DFT results

PBE0-D3(BJ) predicts that gaseous Al(CH3CH(CH2)CH3)2Cl has a dipole moment (magnitude) of 1.91 D, a HOMO eigenvalue of -7.25 eV, a calculated HOMO-LUMO gap of 6.62 eV, a zero-point energy, E_ZPE of 640.1 kJ mol⁻¹ and a molar entropy in the standard state at 298 K of 501 J/(mol K). scalar-relativistic r2SCAN gives an isolated neutral Ca–Te atom pair (lowest electronic state found, positive when Te carries the partial positive charge) a dipole moment at a separation of 0.6 Å of -2.95 D, a dipole moment at a separation of 0.7 Å of -1.10 D, a dipole moment at a separation of 0.8 Å of -1.88 D, a dipole moment at a separation of 0.9 Å of -3.87 D, a dipole moment at a separation of 1 Å of -4.24 D and a dipole moment at a separation of 1.1 Å of -4.11 D. ωB97X-D3(BJ) gives gaseous Hf(OSiF(OSiH3)2)(CH3O)2Cp a magnitude of the dipole moment of 3.89 D. PBE0-D3(BJ) gives gaseous Co(CO)2(NO)(PMe3) a permanent electric dipole moment of 5.03 D, a HOMO energy, E_HOMO of -6.07 eV, a calculated HOMO–LUMO gap of 4.93 eV, an E_ZPVE of 365.9 kJ mol⁻¹, a molar entropy under standard conditions of pressure, 298 K of 509 J/(mol K) and a harmonic IR peak position of the most intense band of 1885 cm^-1. ωB97X-D3(BJ) gives gaseous Hf(CH2SiH2CH2SiH2OCH3)(CH3O)2Cp a magnitude of the dipole moment of 2.64 D. ωB97M-V without VV10//ωB97X-D3(BJ) gives gaseous GaMeF (name: fluoro(methyl)gallium) a permanent electric dipole moment of 2.84 D. ωB97M-V without VV10//ωB97X-D3(BJ) gives gaseous TiH2Cl (name: chlorodihydridotitanium) a permanent electric dipole moment of 0.77 D. rev-vdW-DF2 predicts that gaseous B3N3H3Br3 (SMILES BrB1NB(Br)NB(Br)N1) (from the crystal with space group Pnma, 4 formula units per primitive cell) has a dipole moment magnitude of 0.01 D, a lowest harmonic frequency ω_min of 73 cm^-1, a ⟨B–Br⟩ of 1.941 angstrom and a ⟨B–N⟩ of 1.427 angstrom. scalar-relativistic r2SCAN gives an isolated neutral Al–Fe atom pair (lowest electronic state found, positive when Fe carries the partial positive charge) a dipole moment at a separation of 0.45 Å of 1.11 D, a dipole moment at a separation of 0.5 Å of 0.54 D, a dipole moment at a separation of 0.6 Å of -0.10 D, a dipole moment at a separation of 0.7 Å of 0.92 D, a dipole moment at a separation of 0.8 Å of 1.06 D and a dipole moment at a separation of 0.9 Å of 1.97 D. scalar-relativistic r2SCAN gives an isolated neutral Ne–Ba atom pair (lowest electronic state found, positive when Ba carries the partial positive charge) a dipole moment at a separation of 3.25 Å of -1.13 D and a dipole moment at a separation of 3.5 Å of -0.92 D. scalar-relativistic r2SCAN gives an isolated neutral Br–In atom pair (lowest electronic state found, positive when In carries the partial positive charge) a dipole moment at a separation of 1.3 Å of -2.21 D, a dipole moment at a separation of 1.4 Å of -2.25 D, a dipole moment at a separation of 1.5 Å of -2.19 D, a dipole moment at a separation of 1.6 Å of -2.02 D, a dipole moment at a separation of 1.8 Å of -1.35 D and a dipole moment at a separation of 2 Å of -0.33 D. ωB97M-V without VV10//ωB97X-D3(BJ) predicts that gaseous RhCp(CO)(CNMe) (name: carbonyl(cyclopentadienyl)(methyl isocyanide)rhodium) has a permanent electric dipole moment of 4.37 D. ωB97M-V without VV10//ωB97X-D3(BJ) predicts that gaseous TiCl4 (name: titanium tetrachloride) has a permanent electric dipole moment of 0.00 D. ωB97M-V without VV10//ωB97X-D3(BJ) gives gaseous Nb(OEt)3 (name: triethoxoniobium) a permanent electric dipole moment of 0.60 D. PBE0-D3(BJ) predicts that gaseous Co(tBu-dad)2 (tBu-dad: 1,4-di-tert-butyl-1,4-diazabutadiene) has a permanent electric dipole moment of 0.00 D, a HOMO energy, E_HOMO of -4.43 eV, a calculated HOMO–LUMO gap of 2.96 eV, an E_ZPVE of 1515.6 kJ mol⁻¹, a molar entropy under standard conditions of pressure, 298 K of 783 J/(mol K) and a harmonic IR peak position of the most intense band of 1254 cm^-1. ωB97X-D3(BJ) predicts that gaseous TiHF3 has a magnitude of the dipole moment of 0.28 D. ωB97M-V without VV10//ωB97X-D3(BJ) gives gaseous Si(CH2Ph)Cl3 (name: (benzyl)trichlorosilane) a permanent electric dipole moment of 1.81 D. ωB97M-V without VV10//ωB97X-D3(BJ) predicts that gaseous GeH2FCl (name: chlorofluorogermane) has a permanent electric dipole moment of 2.37 D. ωB97M-V without VV10//ωB97X-D3(BJ) predicts that gaseous InBr3(PMe3) (name: tribromo(trimethylphosphine)indium) has a permanent electric dipole moment of 8.20 D. ωB97M-V without VV10//ωB97X-D3(BJ) predicts that gaseous BeI2 (name: beryllium diiodide) has a permanent electric dipole moment of 0.00 D. PBE0-D3(BJ) predicts that gaseous MoF3 has a dipole moment (magnitude) of 0.00 D, a HOMO eigenvalue of -7.34 eV, a calculated HOMO-LUMO gap of 4.68 eV, a zero-point energy, E_ZPE of 15.2 kJ mol⁻¹ and a molar entropy in the standard state at 298 K of 312 J/(mol K). scalar-relativistic r2SCAN gives an isolated neutral Li–Pb atom pair (lowest electronic state found, positive when Pb carries the partial positive charge) a dipole moment at a separation of 1.5 Å of -1.63 D, a dipole moment at a separation of 1.6 Å of -2.33 D, a dipole moment at a separation of 1.8 Å of -3.28 D, a dipole moment at a separation of 2 Å of -3.91 D and a dipole moment at a separation of 2.2 Å of -4.44 D. scalar-relativistic r2SCAN gives an isolated neutral O–Nb atom pair (lowest electronic state found, positive when Nb carries the partial positive charge) a dipole moment at a separation of 0.15 Å of -1.16 D, a dipole moment at a separation of 0.2 Å of 2.36 D, a dipole moment at a separation of 0.25 Å of 0.46 D, a dipole moment at a separation of 0.3 Å of 0.70 D, a dipole moment at a separation of 0.35 Å of 1.02 D and a dipole moment at a separation of 0.4 Å of 1.28 D. ωB97M-V without VV10//ωB97X-D3(BJ) gives gaseous Rh(NH3) (name: amminerhodium) a permanent electric dipole moment of 2.73 D. ωB97M-V without VV10//ωB97X-D3(BJ) predicts that gaseous WSF (name: fluorosulfidotungsten) has a permanent electric dipole moment of 1.52 D. scalar-relativistic r2SCAN gives an isolated neutral B–Cr atom pair (lowest electronic state found, positive when Cr carries the partial positive charge) a dipole moment at a separation of 0.8 Å of -1.49 D, a dipole moment at a separation of 0.9 Å of 1.56 D, a dipole moment at a separation of 1 Å of 3.30 D, a dipole moment at a separation of 1.1 Å of 4.10 D, a dipole moment at a separation of 1.2 Å of 4.42 D and a dipole moment at a separation of 1.3 Å of 4.59 D. ωB97X-D3(BJ) gives gaseous Ru(acac)2(CO) (acac: acetylacetonate) a magnitude of the dipole moment of 1.75 D. scalar-relativistic r2SCAN predicts that an isolated neutral P–Zn atom pair (lowest electronic state found, positive when Zn carries the partial positive charge) has a dipole moment at a separation of 0.5 Å of -0.09 D, a dipole moment at a separation of 0.6 Å of 3.08 D, a dipole moment at a separation of 0.7 Å of 1.30 D, a dipole moment at a separation of 0.8 Å of 0.98 D, a dipole moment at a separation of 0.9 Å of 0.98 D and a dipole moment at a separation of 1 Å of 1.11 D. ωB97M-V without VV10//ωB97X-D3(BJ) gives gaseous Rh(allyl)(CO) (name: (allyl)(carbonyl)rhodium) a permanent electric dipole moment of 1.85 D. PBE0-D3(BJ) gives gaseous AlCl3 a permanent electric dipole moment of 0.00 D, a HOMO energy, E_HOMO of -9.40 eV, a calculated HOMO–LUMO gap of 7.90 eV, an E_ZPVE of 12.7 kJ mol⁻¹, a molar entropy under standard conditions of pressure, 298 K of 313 J/(mol K) and a harmonic IR peak position of the most intense band of 624 cm^-1. scalar-relativistic r2SCAN predicts that an isolated pair of neutral Sr and Os atoms (lowest electronic state found, positive if the Os end is positive) has a dipole moment at a separation of 0.35 Å of -2.20 D, a dipole moment at a separation of 0.4 Å of -3.16 D, a dipole moment at a separation of 0.45 Å of -3.16 D, a dipole moment at a separation of 0.5 Å of 0.69 D, a dipole moment at a separation of 0.6 Å of 2.91 D and a dipole moment at a separation of 0.7 Å of 1.91 D. PBE0-D3(BJ) predicts that gaseous [In(NEtMe)]2 has a permanent electric dipole moment of 0.00 D, a HOMO energy, E_HOMO of -4.91 eV, a calculated HOMO–LUMO gap of 3.50 eV, an E_ZPVE of 573.2 kJ mol⁻¹, a molar entropy under standard conditions of pressure, 298 K of 524 J/(mol K) and a harmonic IR peak position of the most intense band of 2954 cm^-1.